Computed values

formula & space group & system & observed & theory & result \\
\hline
Sr3GeO & Pnma & +2.4% uniaxial strain along [010] & - & PBEsol & theoretical direct gap E$_g$,dir 0.199 eV \\
CuInSe$_2$ (copper indium diselenide) & R-3m, No. 166 & (0001) plane strained biaxially by +3%, remaining dimensions unchanged & unstrained CuInSe2 (chalcopyrite, I-42d): band gap = 1.04 eV (300 K) & PBEsol & theoretical energy band gap 0.0 eV \\
Sn$_4$Mo$_3$ReW$_4$ & Amm2, No. 38 & - & - & r2SCAN+rVV10 & mean atomic volume 18 Å³ per atom \\
AlZr$_3$S & Cmcm, No. 63 & - & - & r2SCAN+SOC & formation energy -1.0 eV per atom \\